DFT results

| crystal | system | method | remark | result |
|---|---|---|---|---|
| gas-phase reaction GaMe2(NMe2) → GaMe2 + NMe2 | - | PBE0-D3(BJ) | not checked against measurements | ΔH$_{diss}$(298 K) of the bond 320.5 kJ/mol; ΔS$_{rxn}$ at 298 K and 1 bar 191 J/(mol K) |
| gas-phase reaction SeHCl → SeCl + H | - | ωB97M-V//PBE0-D3(BJ) | - | ΔH$_{diss}$(298 K) of the bond 294.9 kJ/mol; Gibbs free energy of reaction at 298 K and 1 bar 266 kJ/mol; Gibbs free energy of reaction at 500 K and 1 bar 246 kJ/mol; Gibbs free energy of reaction at 700 K and 1 bar 225 kJ/mol |
| the gas-phase reaction ScCp2(NCO) → ScCp2 + NCO | - | ωB97M(2)//PBE0-D3(BJ) | not checked against measurements | ΔH$_{diss}$(298 K) of the bond 502.3 kJ/mol |
| gas-phase reaction SnCl3(NEtMe) → SnCl2(NEtMe) + Cl | - | CCSD(T)//PBE0-D3(BJ) | - | ΔH$_{diss}$(298 K) of the bond 321.9 kJ/mol |
| gas-phase reaction MgF → Mg + F | - | ωB97M-V//PBE0-D3(BJ) | not checked against measurements | ΔH$_{diss}$(298 K) of the bond 414.6 kJ/mol; Gibbs free energy of reaction at 298 K and 1 bar 389 kJ/mol; Gibbs free energy of reaction at 500 K and 1 bar 371 kJ/mol; Gibbs free energy of reaction at 700 K and 1 bar 352 kJ/mol |
| gas-phase reaction AlCl2(SMe) → AlCl2 + SMe | - | r²SCAN-D4//PBE0-D3(BJ) | not checked against measurements | ΔH$_{diss}$(298 K) of the bond 350.5 kJ/mol |
| gas-phase reaction SiCl(NMe2)3 → Si(NMe2)3 + Cl | - | ωB97M(2)//PBE0-D3(BJ) | - | ΔH$_{diss}$(298 K) of the bond 499.9 kJ/mol |
| the gas-phase reaction NbCl4 → NbCl3 + Cl | - | ωB97M-V//PBE0-D3(BJ) in PySCF | not checked against measurements | ΔH$_{diss}$(298 K) of the bond 395.4 kJ/mol |
| gas-phase reaction GaFCl2 → GaFCl + Cl | - | ωB97M-V//PBE0-D3(BJ) | not checked against measurements | ΔH$_{diss}$(298 K) of the bond 399.9 kJ/mol; Gibbs free energy of reaction at 298 K and 1 bar 359 kJ/mol; Gibbs free energy of reaction at 500 K and 1 bar 330 kJ/mol; Gibbs free energy of reaction at 700 K and 1 bar 302 kJ/mol |
| gas-phase reaction Rh(MeCp)(CO)2 → Rh(CO)2 + MeCp | - | PBE0-D3(BJ) | not checked against measurements | ΔH$_{diss}$(298 K) of the bond 355.0 kJ/mol; ΔS$_{rxn}$ at 298 K and 1 bar 209 J/(mol K) |
| the gas-phase reaction TiCpF3 → TiCpF2 + F | - | ωB97M-V//PBE0-D3(BJ) | - | ΔH$_{diss}$(298 K) of the bond 501.3 kJ/mol; Gibbs free energy of reaction at 298 K and 1 bar 451 kJ/mol; Gibbs free energy of reaction at 500 K and 1 bar 418 kJ/mol; Gibbs free energy of reaction at 700 K and 1 bar 384 kJ/mol |
| gas-phase reaction InBr2 → InBr + Br | - | ωB97M(2)//PBE0-D3(BJ) | not checked against measurements | ΔH$_{diss}$(298 K) of the bond 138.8 kJ/mol |
| gas-phase reaction Si(tBu)Cl3 → SiCl3 + tBu | - | ωB97M-V//PBE0-D3(BJ) | - | ΔH$_{diss}$(298 K) of the bond 365.0 kJ/mol; Gibbs free energy of reaction at 298 K and 1 bar 302 kJ/mol; Gibbs free energy of reaction at 500 K and 1 bar 259 kJ/mol; Gibbs free energy of reaction at 700 K and 1 bar 217 kJ/mol |
| the gas-phase reaction Ca(EtCp)2 → Ca(EtCp) + EtCp | - | ωB97M(2)//PBE0-D3(BJ) | not checked against measurements | ΔH$_{diss}$(298 K) of the bond 380.1 kJ/mol |
| gas-phase reaction CoCp(C2H4)2 → Co(C2H4)2 + Cp | - | ωB97M(2)//PBE0-D3(BJ) | not checked against measurements; far from the other functionals | ΔH$_{diss}$(298 K) of the bond 410.3 kJ/mol |
| gas-phase reaction GeF3 → GeF2 + F | - | CCSD(T)//PBE0-D3(BJ) | - | ΔH$_{diss}$(298 K) of the bond 268.6 kJ/mol |
| gas-phase reaction Pt(PF3)3 → Pt(PF3)2 + PF3 | - | r²SCAN-D4//PBE0-D3(BJ) | not checked against measurements | ΔH$_{diss}$(298 K) of the bond 144.8 kJ/mol |
| gas-phase reaction SnH2(NCMe) → SnH2 + MeCN | NCMe: acetonitrile | ωB97M-V//PBE0-D3(BJ) | not checked against measurements | ΔH$_{diss}$(298 K) of the bond 56.2 kJ/mol; Gibbs free energy of reaction at 298 K and 1 bar 21 kJ/mol; Gibbs free energy of reaction at 500 K and 1 bar -6 kJ/mol; Gibbs free energy of reaction at 700 K and 1 bar -31 kJ/mol |
| the gas-phase reaction MoI3 → MoI2 + I | - | ωB97M-V//PBE0-D3(BJ) | - | ΔH$_{diss}$(298 K) of the bond 229.1 kJ/mol; Gibbs free energy of reaction at 298 K and 1 bar 188 kJ/mol; Gibbs free energy of reaction at 500 K and 1 bar 158 kJ/mol; Gibbs free energy of reaction at 700 K and 1 bar 129 kJ/mol |
| gas-phase reaction SiH3(NH2) → SiH3 + NH2 | - | ωB97M-V//PBE0-D3(BJ) | not checked against measurements | ΔH$_{diss}$(298 K) of the bond 433.3 kJ/mol; Gibbs free energy of reaction at 298 K and 1 bar 389 kJ/mol; Gibbs free energy of reaction at 500 K and 1 bar 359 kJ/mol; Gibbs free energy of reaction at 700 K and 1 bar 330 kJ/mol |
| the gas-phase reaction BH3(NCMe) → BH3 + MeCN | NCMe: acetonitrile | ωB97M-V//PBE0-D3(BJ) | this method missed its lab check | ΔH$_{diss}$(298 K) of the bond 83.8 kJ/mol; Gibbs free energy of reaction at 298 K and 1 bar 44 kJ/mol; Gibbs free energy of reaction at 500 K and 1 bar 16 kJ/mol; Gibbs free energy of reaction at 700 K and 1 bar -12 kJ/mol |
| the gas-phase reaction AsH2(OtBu) → AsH2 + OtBu | - | CCSD(T)//PBE0-D3(BJ) | not checked against measurements | ΔH$_{diss}$(298 K) of the bond 277.3 kJ/mol |
| gas-phase reaction CoI → Co + I | - | CCSD(T)//PBE0-D3(BJ) | spin-orbit coupling is treated only roughly; a large T1 diagnostic | ΔH$_{diss}$(298 K) of the bond 213.8 kJ/mol |
| the gas-phase reaction Mo(C6H6)(CO)3 → Mo(CO)3 + C6H6 | - | PBE0-D3(BJ) | not checked against measurements | ΔH$_{diss}$(298 K) of the bond 250.0 kJ/mol; ΔS$_{rxn}$ at 298 K and 1 bar 169 J/(mol K) |
| gas-phase reaction Ti(OH)3 → Ti(OH)2 + OH | - | PBE0-D3(BJ) | not checked against measurements | ΔH$_{diss}$(298 K) of the bond 482.0 kJ/mol; ΔS$_{rxn}$ at 298 K and 1 bar 134 J/(mol K) |
| the gas-phase reaction GaH2(hmds) → GaH2 + hmds | hmds: bis(trimethylsilyl)amido | ωB97M(2)//PBE0-D3(BJ) | not checked against measurements | ΔH$_{diss}$(298 K) of the bond 413.4 kJ/mol |
| gas-phase reaction Ni(CO)3(PH3) → Ni(CO)2(PH3) + CO | - | CCSD(T)//PBE0-D3(BJ) | the program warned about an electronic state | ΔH$_{diss}$(298 K) of the bond 130.3 kJ/mol |
| the gas-phase reaction Hf(tBu)(NMe2)3 → Hf(NMe2)3 + tBu | - | CCSD(T)//PBE0-D3(BJ) | not checked against measurements | ΔH$_{diss}$(298 K) of the bond 286.8 kJ/mol |
| gas-phase reaction Sn(vinyl)4 → Sn(vinyl)3 + vinyl | - | ωB97M(2)//PBE0-D3(BJ) | not checked against measurements | ΔH$_{diss}$(298 K) of the bond 325.4 kJ/mol |
| gas-phase reaction TaEt2 → TaEt + Et | - | ωB97M(2)//PBE0-D3(BJ) | - | ΔH$_{diss}$(298 K) of the bond 318.7 kJ/mol |
| gas-phase reaction TeCl(NEtMe) → TeCl + NEtMe | - | PBE0-D3(BJ) | not checked against measurements; spin-orbit coupling is treated only roughly | ΔH$_{diss}$(298 K) of the bond 186.7 kJ/mol; ΔS$_{rxn}$ at 298 K and 1 bar 170 J/(mol K) |
| the gas-phase reaction NiCl2(PMe3)2 → NiCl2(PMe3) + PMe3 | - | ωB97M-V//PBE0-D3(BJ) | this method missed its lab check; unsure, as CCSD(T) disagrees; a ground state's spin is unsure | ΔH$_{diss}$(298 K) of the bond 127.9 kJ/mol; Gibbs free energy of reaction at 298 K and 1 bar 64 kJ/mol; Gibbs free energy of reaction at 500 K and 1 bar 21 kJ/mol; Gibbs free energy of reaction at 700 K and 1 bar -21 kJ/mol |